Calculations on an O atom (bonded to 1 In, 1 Ga and 1 Zn; 1.61 Å from the defect) at interstitial H (charge -1; as a hydroxyl; nearest metals Ga at 2.5 Å, Zn at 2.5 Å, Zn at 2.6 Å, Ga at 2.7 Å and In at 2.9 Å) in amorphous In-Ga-Zn oxide (In:Ga:Zn = 1:3:2) with r2SCAN (remark: such values missed their lab check; a learned potential made the glass; metals trap two of the electrons, and in HSE06 such forms are almost never as stable as charge +1; includes a lasting rearrangement of the glass) yield a quadrupole coupling C_Q of ¹⁷O of 3.76 MHz and a field-gradient asymmetry η of 0.44.

With r²SCAN on HSE06 geometries, we obtain for the complex formed by substitutional Y on the Hf site and substitutional Mg on the Hf site (YHf–MgHf) in ordered Hf$_{0.5}$Zr$_{0.5}$O$_2$ (space group Pc, No. 7) (polar orthorhombic phase, Hf and Zr in alternate (001) planes, charge 0, spin 1/2, about C1 symmetry, nucleus: Zr with 7 O at 2.05 to 2.27 Å, 2.09 Å from the atom with the most spin) (remark: a lower, rearranged state exists) a quadrupole coupling eQVzz/h of ⁹¹Zr of 25.8 MHz and a net spin on the atom (in its Voronoi cell) of -0.014 electrons.

With LAK ΔSCF on r²SCAN geometries, we obtain for an O atom (neighbours Zn at 1.97 Å (which has 4 O), In at 2.10 Å (6 O), In at 2.19 Å (4 O), In at 2.42 Å (7 O); 3.58 Å from the defect) at an O vacancy (charge 0; the missing O was bonded to 3 In and 1 Ga; nearest metals In at 1.9 Å, In at 2.1 Å, In at 2.3 Å, Ga at 2.9 Å and Zn at 3.3 Å) in amorphous 3:1:2 indium-gallium-zinc oxide (remark: not checked against measurements; a learned potential made the glass) a core-level O 1s binding-energy shift (relative to its element's mean in the defect-free film) of -0.55 eV.

With HISS, we obtain for an O vacancy near the interface of SiO2 on the polar faces of 4H-SiC (3.5 Å into the amorphous SiO2 from interface 1, the Si face, (0001), of 4H-SiC against SiO2, total charge 0, reaction: Si-Si + a free H atom → Si• + H-Si, or a bridge of H) (remark: one path at one site in one model; the start is hardly a minimum; the reactants have a lower arrangement; the products have a lower arrangement; not checked against measurements) a reaction energy (final less initial state) of -2.22 eV.

Calculations on Mg migration by the vacancy mechanism in ZrN (space group Fm-3m) (on Zr's site, paired with a vacancy of Zr) with optB86b-vdW on r²SCAN geometries (remark: not checked against measurements) yield a solute-vacancy binding energy (positive if they attract) of 0.05 eV.

Calculations on the band of the skeletal bend at C bonded to Mo and O (mixed with the skeletal bend at Mo bonded to five C and O; torsion of OH bonded to Si; the 4th highest in wavenumber of 4 such; one mode per cell) at the reacting site after the step Mo(CO)6 → Mo(CO)5* + CO on alpha-cristobalite SiO$_2$ (101) surface carrying 4.9 × 10¹⁴ single silanols/cm² (1.6 nm² cell) with rev-vdW-DF2 (remark: such values missed their lab check in r2SCAN+rVV10; the product may have lower forms; less sure, as it couples to atoms that were held) yield a harmonic wavenumber of 317 cm-1.

Calculations on a Zn atom (bonded to 4 O; 3.77 Å from the defect) at an O vacancy holding two H (charge 0; as two H on metals; the missing O was bonded to 4 Zn; nearest metals Zn at 1.6 Å, Zn at 2.1 Å, Zn at 2.1 Å, Zn at 2.7 Å and Zn at 3.5 Å) in non-crystalline Ga-Zn oxide of metal composition Ga:Zn = 1:5 with LAK on r²SCAN geometries (remark: such values missed their lab check; a learned potential made the glass; includes a lasting rearrangement of the glass; the sign means little, as η is near 1) yield a quadrupole coupling C_Q of ⁶⁷Zn of -18.0 MHz.

Calculations on As on Ge's site next to a vacancy of Ge in diamond-cubic Ge (space group Fd-3m) (net spin 1 μB at charge -2 and 0 μB at charge -3) with HISS (remark: the carrier changes its orbital on the way; such barriers missed their lab check, and real ones can be far lower) yield a classical capture barrier from the configuration-coordinate curves (electron capture at charge -2) of 0.03 eV, a Marcus capture barrier (electron capture at charge -2) of 0.04 eV and a Marcus capture barrier (hole capture at charge -3) of 1.02 eV.

Calculations on a Ga atom (bonded to 4 O at 1.83 to 1.90 Å) in non-crystalline Ga-Zn oxide of metal composition Ga:Zn = 1:1 (defect-free, quenched sample 7) with LAK on r²SCAN geometries (remark: such values missed their lab check; a learned potential made the glass; the sign means little, as η is near 1) yield a quadrupole coupling C_Q of ⁷¹Ga of 13.3 MHz.

With HSE06, we obtain for the complex formed by substitutional Hf on the Al site and substitutional Ge on the Al site (HfAl–GeAl) in AlN (aluminum nitride) (charge -1, spin 1/2, about Cs symmetry, nucleus: Hf with 4 N at 2.00 to 2.23 Å and 1 Ge at 2.59 Å, part of the defect and with the most spin) (remark: hardly checked against measurements for such a metal; the orbital term is left out, and may be large; the isotropic part lacks core polarization) an isotropic ¹⁷⁷Hf hyperfine coupling a of -21.8 MHz and an axial ¹⁷⁷Hf hyperfine coupling b (A∥ = a + 2b) of -8.51 MHz.

With RPBE, we obtain for tetragonal VAl$_3$ (vanadium trialuminide) (space group I4/mmm, No. 139) (D022 structure) a lattice constant a of 3.794 Å and a lattice constant c of 8.362 Å.

With rev-vdW-DF2, we obtain for the band of the Mo-F stretch of F bonded to Mo and Ru (mixed with the skeletal bend at Mo bonded to five F and three Ru; skeletal bend at Ru bonded to F and 9 Ru; the lower in wavenumber of 2 such; one mode per cell) at the reacting site after the step MoF6 → MoF5* + F* on clean (0001) surface of ruthenium (1.0 nm² cell) (remark: not checked against measurements; the product may have lower forms) an infrared intensity (per cell, field normal to the surface) of 5.0 km/mol.

With RPBE//r²SCAN+rVV10, we obtain for the reaction Si-H* + AlMe3 → Si-Me* + AlHMe2 (ligand's swap with surface hydrogen) on Si(100)-2×1 fully terminated by H–Si–Si–H dimers (1.18 nm² cell) (remark: not checked against measurements) an activation barrier (from the adsorbed state) of 1.17 eV, a transition-state energy (relative to the separated reactants) of 1.40 eV, a reverse barrier (from the adsorbed products) of 0.85 eV and an overall barrier (largest rise from any state to a later one, desorption included) of 1.40 eV.

With r2SCAN, we obtain for an O atom (bonded to 4 In; 3.27 Å from the defect) at an O vacancy with one H 3.3 Å away (charge -1; as H on metal; the missing O was bonded to 3 In and 1 Zn; the metals nearest to the vacant site are In at 1.8 Å, In at 1.9 Å, In at 2.0 Å, In at 3.4 Å and In at 3.5 Å) in non-crystalline In-Zn oxide of metal composition In:Zn = 2:1 (remark: such values missed their lab check; a learned potential made the glass; metals trap two of the electrons, and in HSE06 such forms are almost never as stable as charge +1) a quadrupole coupling C_Q of ¹⁷O of 3.10 MHz and a field-gradient asymmetry η of 0.48.

With r²SCAN+rVV10 with HSE06 band edges, we obtain for interstitial Au in rhombohedral Bi2Se3 (space group R-3m) (remark: a lower state may be missing; a further charge may be stable; this method missed its lab check) a highest stable charge of 1 e and a lowest stable charge of 0.00 e.

Calculations on an isolated Ta adatom on Al(111) under 3% biaxial compressive strain with r²SCAN+rVV10 (remark: the adatom is metastable, as it's lower once it enters or rearranges the surface) yield a distance to the nearest Al atom (at its lowest site) of 2.38 Å, a height above the clean surface's outermost atom (at its lowest site) of 1.68 Å and a magnitude of its Hirshfeld spin moment (at its lowest site) of 0.00 μB.